* S-doped Σ9 (114)[1-10] symmetric tilt grain boundary in bcc W, solute concentration at the boundary of 1 atom/0.85 nm²: r2SCAN meta-GGA (remark: not checked against measurements) E(solute at its as-cleaved free-surface site) − E(solute on a substitutional site in bulk W) -5.68 eV